DFT results

Crystal; System; Theory; Length of the shortest adsorbate-to-surface B-Pt bond [Å]
BCl3 adsorbed on bare Pt(111); coverage 0.94 per nm², intact; vdW-DF2; 2.15